Simulation summary

rhombohedral Cr2ZrVO6 (space group No. 146); r2SCAN (remark: the magnetic order is undecided); net moment 0.00 μB/atom
orthorhombic LiMg2FeO4 (space group No. 31); r2SCAN+U+rVV10; largest longitudinal piezoelectric stress coefficient 1.57 C/m²; largest longitudinal piezoelectric strain coefficient 30.6 pC/N; largest piezoelectric shear coefficient 34.2 pC/N; hydrostatic piezoelectric coefficient 6.9 pC/N; least principal strain coefficient in a field along the polar axis -12.3 pC/N; largest transverse coefficient e31,f of a clamped film 1.68 C/m²
orthorhombic YWB4 (space group No. 65); r2SCAN; net moment 0.00 μB/atom
rhombohedral MoO3 (space group No. 146); r2SCAN+rVV10; bulk modulus 77 GPa
monoclinic MgBe4Se5 (space group No. 4), (102)-oriented surface; r2SCAN+rVV10; surface energy 0.60 J/m2
ZnAlSbTe (space group Pmm2), wavelength: 248; HSE06 with independent particles; absorption coefficient at 248 nm on HSE06's bands 148.21 per μm; electronic permittivity by independent particles on HSE06's bands 8.38
trigonal K3Ba4Mn12Ga4As16 (space group No. 164); r2SCAN; largest atomic moment 4.05 μB; magnetisation 0.00 T; size of the spin polarisation at Fermi level 0.00 %; lead of parallel spins over the best other order -218 meV per magnetic atom
tetragonal Pb2TiSnO6 (space group No. 99); r2SCAN; calculated band gap 2.75 eV
trigonal Ta2AgB3 (space group No. 164); r2SCAN+rVV10; shear modulus 116 GPa; Young's modulus 296 GPa
hexagonal Ni2AsS (space group No. 187); PBEsol; energy of formation -0.34 eV/atom
rhombohedral Ca2Pd3Zn (space group No. 166), (21-31)-oriented surface; r2SCAN; work function 3.14 eV
TiNiSb (space group F-43m), (111) surface; r2SCAN+rVV10; surface energy 1.40 J/m2
orthorhombic KSrBi (space group No. 62); r2SCAN; shear modulus 10 GPa; Young's modulus 26 GPa
MgZn3Se4 (space group I-42m), (001) surface; r2SCAN; surface energy 0.57 J/m2
zinc-blende GaSb (space group No. 216); G0W0 with spin-orbit coupling; calculated band gap 0.70 eV; vs measured: band gap = 0.68 eV (zinc-blende, direct)
triclinic Y2Zr3O9 (space group No. 2); r2SCAN, of the electrons alone, at long wavelengths; birefringence 0.043; refractive index 2.129
AuAlTe2 (space group Pna21); HSE06; energy of formation -0.40 eV/atom
tetragonal In3AlN4 (space group No. 121); r2SCAN+rVV10; net moment 0.00 μB/atom
cubic Sc2ReRu (space group No. 225); r2SCAN; net moment 0.00 μB/atom
Ag3VO4 (space group I-42m); r2SCAN; energy of formation -1.20 eV/atom
tetragonal Mn4Co (space group No. 139); r2SCAN; energy of formation -0.12 eV/atom
VTe2 (space group C2/m); r2SCAN+rVV10; energy of formation -0.45 eV/atom
cubic LaAl3Sn2O8 (space group No. 224), (111)-oriented surface; r2SCAN (remark: may be polar); surface energy 1.12 J/m2
tetragonal TeO (space group No. 131); HSE06; volume 18.4 Å³/atom